DFT results

| Formula | Symmetry | Method | 1/ε∞ − 1/ε_0 entering the cooling rate |
|---|---|---|---|
| LiRbSe₂Zn | P3m1, no. 156 | r2SCAN+rVV10 | 0.0941 |